Calculated properties

r²SCAN+rVV10 predicts that a free-standing (100) slab of polar orthorhombic (Pca21) ZrO$_2$ with 6 cation layers (polar axis c, with 1 HF taken up on each face per 26 Å² cell) (remark: not checked against measurements) has a surface formation energy (mean of both faces, relative to the crystal and free HF at 0 K) of 0.2 J/m^2, a relative energy (references: bulk monoclinic P21/c and free HF, 0 K) of 93.8 meV per cation, a bulk energy of the parent phase with respect to monoclinic P21/c bulk of 34.8 meV per cation and a mean HF uptake energy per molecule, relative to the adsorbate-free film (negative if downhill) of -2.482 eV.
DLPNO-CCSD(T)/CBS//B3LYP-D4 plus ωB97M-V/SMD solvation predicts that the aqueous cleavage of the Si-O bond of Si(OSiH3)(OH)2-OH (a cluster model of SiO2) by HF (3 further explicit waters, etchant at 1 mol/L, associative path) (remark: this method missed its lab check) has an overall free-energy barrier ΔG‡ (25 °C, largest climb from the reactants or any earlier minimum) of 65.7 kJ/mol and a log10 of the reaction rate per bond in 1/s from the Eyring equation at 25 °C with 1 M etchant of 1.3.
HSE06//r²SCAN+rVV10 gives the reaction Cl(g) → Cl(surface) on Cl-terminated Si(111) (one Cl per top Si atom) with 3.5 Cl per nm² additionally adsorbed (1.15 nm² cell) (remark: r2SCAN+rVV10 missed its lab check on metals; a rebuilt layer, which a real surface needn't reach) an integral reaction energy at this coverage, averaged from zero coverage of -1.87 eV.
HSE06-D3(BJ)//r²SCAN+rVV10 predicts that the reaction Zr(hfac)* + F* + Hhfac(g) → Zr(hfac)2* + HF(g) at a top Zr atom (originally bonded to already come out onto the surface, 6.4 Å from its site, and has 6 F) on F-covered monoclinic ZrO$_2$($\bar{1}$11), 18.0 F atoms/nm² (in a rebuilt form of the surface, 1.33 nm² cell) (remark: not checked against measurements; crowded by its periodic images; the surface has many rebuilt forms, and lower ones may exist; the surface is metastable, as it has a lower form) has a reaction energy of the ligand's uptake of -0.53 eV.
r2SCAN gives an O atom (of a hydroxyl; neighbours Zn at 1.91 Å (which has 4 O), Zn at 2.00 Å (3 O); H at 0.979 Å; 0.98 Å from the defect) at interstitial H (charge -1; as a hydroxyl; nearest metals Zn at 2.5 Å, Zn at 2.6 Å, In at 2.6 Å, In at 2.8 Å and Ga at 2.8 Å) in a-InGaZnO (In:Ga:Zn = 2:1:1) (remark: not checked against measurements; a learned potential made the glass; metals trap two of the electrons, and in HSE06 such forms are almost never as stable as charge +1; includes a lasting rearrangement of the glass; without the cell's charged background, about 0.2 eV higher per unit of positive charge; with the core hole its sign may differ) an initial-state O 1s core-level shift (CLS) from the mean O binding energy in the defect-free film of -0.50 eV and an initial-state contribution to the O 1s binding energy shift, referenced to the same atom with no defect present of -0.35 eV.
HSE06 gives O-site Si in B-Ta$_2$O$_5$ (on the 4e site with 2 Ta neighbours at a mean 1.91 Å, with the pure elements as reservoirs) (remark: a lower state may be missing; an unsure finite-size correction; not checked against measurements) a formation energy (E$_F$ = E$_g$/2) of -2.15 eV, a most stable charge state with the Fermi level at midgap of 6 e and a charge-state +6 formation energy (E$_F$ at the VB maximum) of -16.43 eV.
PBE0-D3(BJ)//ωB97X-D3(BJ) predicts that the reaction Ni(CO)$_3$(NH$_3$)(g) + e⁻ → Ni(CO)$_2$(NH$_3$)⁺(g) + CO(g) + 2e⁻ (remark: not checked against measurements; the double hybrid and the other functionals disagree) has a thermochemical onset at 0 K of 7.66 eV.
r2SCAN gives an O atom (bonded to 2 Ga and 1 Zn; 2.86 Å from the defect) at an O vacancy holding one H (charge -1; as H on metal; the missing O was bonded to 2 Ga and 2 Zn; nearest metals Ga at 1.5 Å, Ga at 1.6 Å, Zn at 1.9 Å, Zn at 2.4 Å and Zn at 2.9 Å) in amorphous oxide of Ga and Zn in the atomic ratio 1:1 (remark: not checked against measurements; a learned potential made the glass; metals trap two of the electrons, and in HSE06 such forms are almost never as stable as charge +1; without the cell's charged background, about 0.2 eV higher per unit of positive charge; with the core hole its sign may differ) an initial-state O 1s core-level shift (CLS) from the mean O binding energy in the defect-free film of -0.21 eV and an initial-state contribution to the O 1s binding energy shift, referenced to the same atom with no defect present of -0.06 eV.
r²SCAN with semicore states gives a Ga atom (bonded to 4 O at 1.82 to 1.86 Å) in amorphous In-Ga-Zn oxide (In:Ga:Zn = 1:1:4) (defect-free, quenched sample 3) (remark: such values missed their lab check; a learned potential made the glass) a ⁷¹Ga quadrupole coupling constant (C_Q) of 7.6 MHz.
binary-encounter-Bethe (BEB) theory on Hartree-Fock orbitals with an ωB97M-V threshold predicts that gaseous RuH2Cl2 (name: dichlorodihydridoruthenium) (remark: not checked against measurements; Hartree-Fock's electronic state may differ from DFT's) has a total electron ionization cross section at 12 eV of 0.218 Å², a total electron ionization cross section at 15 eV of 1.35 Å², a total electron ionization cross section at 20 eV of 4.16 Å², a total electron ionization cross section at 30 eV of 7.89 Å², a total electron ionization cross section at 50 eV of 10.9 Å² and a total electron ionization cross section at 70 eV of 11.4 Å².
r²SCAN+rVV10 gives one Ir atom on free-standing monolayer 1H-MoS2 with one S vacancy in the upper face (remark: this method missed its lab check) a maximum binding energy over all sites, relative to the free atom (positive = bound) of 5.43 eV, a relative energy of the permeation transition state (reference: isolated atom) of -1.16 eV, an energy at the most stable site relative to bulk Ir of 2.15 eV, a relative energy of the pass-through transition state (zero: Ir atom in its bulk) of 6.43 eV, a lowest-energy-site energy with respect to an adatom on the pristine monolayer of -2.23 eV and a saddle-point energy for permeation through the sheet, relative to an adatom on the pristine sheet of 2.04 eV.
PBEsol on HSE06 geometries predicts that the complex formed by antisite N on the O sublattice and a missing O atom in Si$_2$N$_2$O in Cmc2$_1$ (charge 0, spin 1/2, about Cs symmetry, nucleus: O with 2 Si at 1.63 Å, 5.17 Å from the atom with the most spin, mean of 2 alike) has an isotropic hyperfine interaction with the oxygen-17 nucleus of -3.69 MHz, an A$_{dip}$(¹⁷O) (A∥ = A$_{iso}$ + 2A_dip) of -0.77 MHz, a ¹⁷O C$_Q$ of -5.17 MHz and a Voronoi spin population of the atom of 0.005 electrons.
r²SCAN+rVV10 gives zinc- and titanium-codoped wurtzite GaN, with 16.7% and 16.7% of cation sites occupied, respectively ((0001) film at 0% biaxial strain, one quasi-random Ga32Zn8Ti8N48 cell, single domain) (remark: this method missed its lab check) an out-of-plane d$_{33}$,f of a substrate-clamped film of 3.03 pm/V.
ωB97M-V/SMD//B3LYP-D4 predicts that the second transition state in the aqueous cleavage of the Si-O bond of SiH-O at a corner of the cage Si4O6, whose other corners bear H (a cluster model of hydrogen silsesquioxane) by H3PO4 (3 further explicit waters, etchant at 1 mol/L, associative path; at this point: Si-O breaks and 2 H transfers) has a WBI(Si–O_leaving) of 0.44, a net atomic charge of the silicon centre from intrinsic atomic orbitals of 1.58 e and an IAO partial charge of the leaving oxygen atom of -1.00 e.
r²SCAN on r²SCAN+rVV10 geometries gives a surface N atom (bonded to H and Si, and to Ti of the adsorbate; accepting an H bond from N, donating an H bond to N; level with the adsorbate-free surface's top heavy atom) beside the adsorbed product of the step N-Ti(NMe2)3* + NH3 → N-Ti(NH2)(NMe2)2* + HNMe2 (earlier: Ti(NMe2)4 binds at N-H and loses NMe2 as HNMe2) on β-Si$_3$N$_4$(0001) termination carrying 6.0 NH$_2$ + 6.0 NH per nm² (coverage 0.67 per nm²) (remark: the product may have lower forms) a ground-state QTAIM charge of N of -1.78 e and a Bader atomic charge q(N) in the core-hole final state, hole charge counted of -1.48 e.
RPBE//rev-vdW-DF2 predicts that hydrogen adatom on chlorine-precovered rhodium (111) (4.0 × 10¹⁴ Cl atoms/cm²) (1.01 nm² cell) (remark: the same calculation in rev-vdW-DF2 missed its lab check on clean surfaces) has an energy of formation from H$_2$(g) of -0.16 eV and a coverage-induced change in adsorption energy from the clean surface (positive if weaker) of 0.21 eV.
B2GP-PLYP-D3(BJ)//ωB97X-D3(BJ) gives the gas-phase dissociation TaOCl → TaO + Cl (remark: not checked against measurements; a ground state's spin is unsure; lacks the spin-orbit correction) a bond strength (BDE, 0 K) of 4.49 eV.
r²SCAN+rVV10 predicts that NH2 adsorbed on aminated monoclinic HfO2(001), with 3.8 bridging NH2 and 3.8 bridging OH per nm² (coverage 0.95 per nm², intact) (remark: not checked against measurements; the surface is metastable, as it has a lower form) has an adsorption energy E$_{ads}$ (negative = exothermic) of -1.07 eV.
LAK on r²SCAN geometries predicts that Bi-doped 3C-SiC (F-43m) with 6.25% of the Si sites substituted (3.0×10²¹ cm⁻³) (periodic array of neutral dopants, at the undoped r2SCAN lattice, no spin-orbit coupling) (remark: not checked against measurements) has an E$_F$ relative to the CB edge (undoped host, equal number of excess electrons, jellium countercharge) of 0.952 eV.
rev-vdW-DF2 gives CHOH* dissociation into CH* and OH* on Mo(321) (remark: this method missed its lab check) a reaction barrier measured from the adsorbed reactant of 0.25 eV.
rev-vdW-DF2 on r²SCAN+rVV10 geometries predicts that the reaction Si-CH3 + HCl → Si-Cl + CH4 of one molecule with one Si-CH3 bond in organosilicate glass (SiCOH) with two methyl groups to three Si (modelled as Si27C18O45H54) (at one 1.83 Å bond picked for a low transition state, with the attacked Si bonded to 3 O and 1 C, and the leaving C to 3 H and 1 Si at angles of 111°, 111° and 111° to the bond) (remark: barely checked against measurements; the glass is a bond-switching model; probably about 0.2 eV too low, to judge by coupled cluster on molecules) has a ΔE‡ (relative to the separated gas molecule and glass) of 1.40 eV and an E$_a$ (from the molecule's lowest state next to the bond) of 1.54 eV.
HSE06 + transition-state theory with a kT/h prefactor gives a regular O atom near the interface of amorphous HfO2 on amorphous In2O3 (6.5 Å into the amorphous In2O3 from interface 2, total charge +1, reaction: O-H → H on another O, sought towards the channel's middle) (remark: one path at one site in one model; may include a change elsewhere in the stack; not checked against measurements) a log10 of the ZPE-corrected reverse rate constant in s⁻¹ at 125 °C of -0.4 and a log10 of the ZPE-corrected reverse rate constant in s⁻¹ at 400 °C of 5.3.
r²SCAN+rVV10 predicts that Ge-site Hf in cristobalite-like GeSe$_2$ in I$\bar{4}$2d has a nearest-neighbour distance d$_{NN}$ of Hf (neighbour: Se), charge 0 of 2.52 Å, a Hf displacement from the ideal lattice site, charge state 0 of 0.01 Å, a nearest-neighbour distance d$_{NN}$ of Hf (neighbour: Se), charge -2 of 2.56 Å and a Hf displacement from the ideal lattice site, charge state -2 of 0.39 Å.
PBEsol gives sulfur grain-boundary diffusion along the CSL Σ5 (310)[001] symmetric tilt boundary in face-centred cubic copper (remark: the same calculation in r2SCAN missed its lab check) a relative energy of substitutional S, referenced to the most stable S state there of 0.00 eV, an energy of the S_Cu–V_Cu pair relative to the most stable S state there of 0.46 eV and an excess energy of interstitial or interstitialcy S over the most favorable S state there of 0.31 eV.